DFT results

Cu4AgTi (space group F-43m) by DFT-LDA => mean density of states in a window of roughly ±0.4 eV centred on E_F 0.621 states/eV per atom
Sn3InAg4Ba2 (space group P-4m2) by HSEsol => mean density of states in a window of roughly ±0.4 eV centred on E_F 0.437 states/eV per atom
CsCl-type AlIr by SCAN (remark: doubtful) => mean density of states in a window of roughly ±0.4 eV centred on E_F 0.307 states/eV per atom
PtSeTe (space group C2/m), neutral H(i) defect, 36 atoms/cell by vdW-DF-C09 => mean density of states in a window of roughly ±0.4 eV centred on E_F 0.352 states/eV per atom